Computed values

Compound; Symmetry; Case; Theory; Result
Y4AsTe3; I4/mmm; (100) surface, 12.0 Å film; r2SCAN; γ_surf 0.44 J/m^2
Ge5NbSi3Ti3; No. 3; Ge-site Zn (Zn(Ge)) (next to 4 Ge, 1 Nb, 5 Si and 4 Ti), 1 in 15; PBEsol; average DOS within approximately ±0.4 eV of the Fermi level 0.357 states/eV per atom